## W3VGeSi7 (Cm)
LAK results
calculated band gap Eg: 0.00 eV